First-principles data

the formation of the loosely bound complex NI⁻ and a free O atom by DEA to NOI in the gas phase was studied in PBE0-D3(BJ)//ωB97X-D3(BJ) (remark: not checked against measurements), where its 0 K thermochemical limit for the reaction equals 4.09 eV.
an N vacancy near the interface of Si3N4 on polar Al0.25Ga0.75N surfaces (1.5 Å into the amorphous Si3N4 from interface 1, the metal face, (0001), of Al0.25Ga0.75N against Si3N4, total charge +2, reaction: H in the N vacancy → the vacancy + H on a nearby anion) was studied in r2SCAN (remark: one path at one site in one model; not checked against measurements), where its Ea (forward) equals 1.39 eV, its backward barrier equals 2.24 eV and its reaction energy equals -0.84 eV.
the gas-phase reaction Ti(N(CH3)2)4 → TiH(N(CH3)2)3 + CH3NCH2 was studied in r²SCAN-D4//PBE0-D3(BJ) (remark: not checked against measurements), where its ΔH_298K of reaction equals 197.6 kJ mol⁻¹.
Within r²SCAN+rVV10, tetrakis(tert-butoxo)hafnium adsorbed on a full inhibitor layer of pyridine (bound by pyridine → C5H4N* + ½ H2; 4.7 per nm²) on bare Cu(111) (1.48 nm² cell) is found to have a shortest distance from the molecule's Hf to an inhibitor's H of 3.25 Å, a height of the precursor Hf atom above the topmost heavy atom of the undisturbed layer of 4.0 Å and a q_Bader of the adsorbed molecule of 0.01 e.